First-principles data

Within DFT (r2SCAN), BaW<sub>2</sub>O<sub>6</sub> (space group C2/m, #12) (remark: without LO-TO splitting) is found to have a highest phonon wavenumber at q = 0 (without LO–TO splitting) of 769 cm⁻¹. KLiSe (space group P4/nmm) (at 1.5 GPa) was studied in DFT (PBEsol), where its change in cell volume equals -4.954 %. MgZrPtAg (space group F-43m, #216) was studied in DFT (r2SCAN), where its elastic constant C<sub>44</sub> equals 49.11 GPa, its Voigt-Reuss-Hill Poisson ratio ν<sub>VRH</sub> equals 0.371, its isotropic aggregate V<sub>P</sub> equals 4.328 km s⁻¹, its transverse acoustic velocity v<sub>T</sub> in polycrystalline form equals 1.962 km s⁻¹ and its elastic-constant Debye temperature T<sub>D</sub> equals 251.5 K. delafossite ScCuO2 (space group R-3m) (-3.6% uniaxial strain along [0001]) was studied in PET-MAD-S 1.6 (machine-learned potential), where its E<sub>strain</sub> equals 17.46 meV atom⁻¹ and its uniaxial stress (+ tensile, − compressive) equals -11.81 GPa. PdAuAgCu (space group P4mm, #99) was studied in hybrid DFT (HSE06), where its lowest zone-centre optic mode frequency (negative when imaginary) equals 80.63 cm⁻¹. Rb<sub>2</sub>In<sub>2</sub>PbSn (space group P4mm, #99) (+1.8% shear strain between [001] and [110]) was studied in hybrid DFT (HSE06) (remark: doubtful), where its electronic DOS in a window of about ±0.2 eV centered on the Fermi energy equals 0.163 states/eV per atom. NbRh<sub>5</sub> (space group Cmmm, #65) (-1.2% biaxial strain in the (001) plane) was studied in HISS, where its electronic DOS in a window of about ±0.2 eV centered on the Fermi energy equals 0.422 states/eV per atom, its E<sub>strain</sub> equals 6.387 meV atom⁻¹ and its mean in-plane stress σ<sub>∥</sub> (positive = tensile) equals -6.282 GPa. Within SevenNet-0 (machine-learned potential), CaLaPdCu (space group Amm2, #38) is found to have a cell volume per atom of 24.6 Å^3/atom.